Computed values

ωB97M-V//r2SCAN+rVV10 gives the reaction N-H* + Hf(MeCp)2Me(OMe) → N-Hf(MeCp)2(OMe)* + CH4 (Hf(MeCp)2Me(OMe) = methoxo(methyl)bis(methylcyclopentadienyl)hafnium) on (101)-oriented α-cristobalite SiO₂ capped with 4.9 NH₂ per nm² of surface (1.63 nm² cell) (remark: not checked against measurements; the slab has a lower form; the surface is metastable, as it has a lower form) a ΔE_rxn (separated reactants → adsorbed products) of -1.91 eV, a ΔEr for non-interacting reactants going to non-interacting products of -1.65 eV and a by-product desorption energy of 0.26 eV.
transition-state theory on ωB97M-V//r2SCAN+rVV10 gives the reaction O-H* + Y(MeCp)3 → O-Y(MeCp)2* + MeCpH (Y(MeCp)3 = tris(methylcyclopentadienyl)yttrium) on amorphous HfO₂ with 6.7 OH/nm² (1.19 nm² cell, gas at 10 Pa) (remark: r2SCAN+rVV10 missed its lab check on sticking probabilities; a lower path may exist; one patch of a glass that a learned potential made) a log10(k_rev/s⁻¹) at 250 °C of 7.9 and a log10 γ (γ = reaction probability per collision) at 250 °C of -0.1.
transition-state theory on r2SCAN+rVV10 gives trimethylgallium adsorbed on a full inhibitor layer of aniline (bound by aniline → C6H6N* + ½ H2; 4.5 per nm²), less one molecule per cell, on bare TiN(100) (1.78 nm² cell, gas at 10 Pa) (remark: not checked against measurements; with estimated vibrations) a log₁₀ of the equilibrium fractional surface coverage of the undissociated molecule at 250 °C, reactions excluded of -5.0.
transition-state theory on rev-vdW-DF2//r2SCAN+rVV10 gives the reaction C9H22NO3Si* → C9H21NO3Si + H* at a full inhibitor layer of (3-aminopropyl)triethoxysilane (bound by APTES → SiC9H22NO3* + ½ H2; 1.3 per nm²) on bare (0001) face of ruthenium (1.57 nm² cell) (remark: r2SCAN+rVV10 missed its lab check on layers' densities and losses) an Ea(forward, 250 °C) in the Arrhenius rate law of 0.38 eV, a base-10 logarithm of the forward rate constant in s⁻¹ at 250 °C of 9.7, a log10(k_rev/s⁻¹) at 250 °C of 5.9, an Arrhenius activation energy for desorption of the gaseous product at 250 °C of 3.06 eV and a log10 k_des (k_des in s⁻¹) for the gaseous product at 250 °C of -6.8.
transition-state theory on r2SCAN+rVV10 predicts that the reaction Ru(cymene)(chd·H)* + H2 → RuH(cymene)(chd·H)* + H* (with that H on an atom that held the fragment) on amorphous Si3N4 with 4.3 NH2 and 4.3 NH per nm², carrying the product of N-H* + Ru(cymene)(chd) → N-Ru(cymene)(chd·H)* (1.16 nm² cell, gas at 10 Pa) (remark: not checked against measurements; a lower path may exist; its edge-sharing tetrahedra may be unusually reactive; one patch of a glass that a learned potential made; the product can fall back, so it assumes a further step that takes 1 s; the reference surface relaxed to a lower form; the slab has a lower form; the surface rearranged as it relaxed; with estimated vibrations) has a lg(r_net / s⁻¹) per site, competing pathways excluded, T = 150 °C of -14.0, a lg(r_net / s⁻¹) per site, competing pathways excluded, T = 250 °C of -13.5, a lg(r_net / s⁻¹) per site, competing pathways excluded, T = 350 °C of -13.2 and a lg(r_net / s⁻¹) per site, competing pathways excluded, T = 450 °C of -13.0.
transition-state theory on rev-vdW-DF2//r2SCAN+rVV10 gives the reaction AlCl3 → AlCl3* (between the inhibitors) at a full inhibitor layer of butanethiol (bound by BuSH → C4H9S* + ½ H2; 6.1 per nm²), less one molecule per cell, on bare (110) face of tungsten (1.48 nm² cell, gas at 10 Pa) (remark: not checked against measurements; from a constrained structure, not a true saddle; the inhibitors move aside, over an unknown barrier; the reference layer relaxed to a lower form; the top may be a constrained point on the way into the layer; with estimated vibrations) a lg(k/s⁻¹) for the reaction starting from the adsorbed state, 250 °C of 3.0.
r2SCAN+rVV10 predicts that bis(acetylacetonato)dicarbonylruthenium adsorbed on a full inhibitor layer of butanethiol (bound by BuSH → C4H9S* + ½ H2; 6.1 per nm²), less one molecule per cell, on bare (111) face of copper (1.48 nm² cell) has a nearest-neighbor distance from the molecule's O to inhibitor H of 2.43 Å, a Δz of the precursor's Ru from the undisturbed layer's top heavy atom, positive above it of 2.9 Å and a net molecular charge in the adsorbed state (Bader partitioning) of -0.01 e.
rev-vdW-DF2//r2SCAN+rVV10 gives the reaction [C6H6N]* + Ru(tmm)(CO)3 → [C6H6N]Ru(tmm)(CO)2* + CO (Ru(tmm)(CO)3 = tricarbonyl(trimethylenemethane)ruthenium) at a full inhibitor layer of aniline (bound by aniline + OH* → C6H6N* + H2O; 3.6 per nm²), less one molecule per cell, on native cobalt oxide, modelled as wurtzite CoO(0001) with 5.7 bridging OH/nm² (1.40 nm² cell) (remark: not checked against measurements; other bonds change too; this method nearly closes the oxide's gap) a ΔEr for non-interacting reactants going to non-interacting products of 1.98 eV.